{"compound": "Al(N(CH3)2)3 adsorbed on Al-terminated θ-CuAl2(001) precovered with 6.6 I per nm²", "system": "1.83 nm² surface supercell", "method": "rev-vdW-DF2", "net Bader charge on the adsorbate [e]": 0.06, "work function change on adsorption [eV]": -0.21, "highest harmonic wavenumber of the adsorbate [cm-1]": 3009}
{"compound": "Mn_2 cluster adsorbed on Pt(111)", "system": "lowest-energy structure lying parallel to the surface", "method": "r2SCAN+rVV10", "shortest Mn-Mn distance within the cluster [Å]": 3.03, "shortest distance to a surface Pt atom [Å]": 2.50, "net Bader charge on the cluster [e]": 1.63, "net Hirshfeld spin moment on the cluster [μB]": 0.0, "adhesion energy against the free cluster frozen in this shape (positive if bound) [eV]": 8.05}
{"compound": "gaseous Rh(C5Me5)(cod)", "system": "name: (1,5-cyclooctadiene)(pentamethylcyclopentadienyl)rhodium", "method": "binary-encounter-Bethe (BEB) theory on G0W0 levels//ωB97X-D3(BJ)", "remark": "not checked against measurements", "total electron-impact ionization cross section at 50 eV [Å²]": 55.9, "total electron-impact ionization cross section at 70 eV [Å²]": 58.2, "total electron-impact ionization cross section at 100 eV [Å²]": 56.1, "total electron-impact ionization cross section at 200 eV [Å²]": 44.0, "total electron-impact ionization cross section at 500 eV [Å²]": 25.6, "total electron-impact ionization cross section at 1000 eV [Å²]": 15.4}
{"compound": "theta-Al2O3", "system": "Hf–F defect pair (Hf(Al)–F(O)), ground-state structure at each charge state q", "method": "r²SCAN", "remark": "not checked against measurements", "transition level above valence band (-1/-2) [eV]": 5.28, "pressure coefficient of the transition level's height above the valence band (-1/-2) [meV/GPa]": 14, "pressure coefficient of the transition level's depth below the conduction band (-1/-2) [meV/GPa]": 31}